Simulation summary

Within r2SCAN+rVV10, LaCeSe2S [Cmcm] is found to have a cell volume per atom of 28.0 Å³/atom.